Calculated properties

* oxygen vacancy with 2 incorporated fluorine atoms near the interface of amorphous La₂O₃ on amorphous SiO₂, distance from interface 1 into the amorphous La₂O₃: 0.5 Å: r2SCAN (remark: one site in one model; not checked against measurements) binding energy, positive = bound, referenced to 2 separate F interstitial atoms 4.8 Å into the amorphous SiO₂, at E_F = E_mid(a-La₂O₃) 4.85 eV, binding energy, positive = bound, referenced to 2 separate F interstitial atoms 4.8 Å into the amorphous SiO₂, at E_F = E_C(a-La₂O₃) 2.77 eV